Computed values

cubic ZrPd₃ in Pm-3m, neutral Pd vacancy (V_{Pd}), 32-atom cell, Pd-rich
functional: PBEsol
defect formation energy: 2.46 eV

monoclinic ordered Cd₀.₈Zn₀.₂S₀.₂Te₀.₈ in Cm, neutral Te vacancy (V_{Te}) (site 2 of 4), 30-atom cell, from the pure elements
functional: HSE06
remark: doubtful: it includes the strain energy of another functional's geometry
defect formation energy: 2.60 eV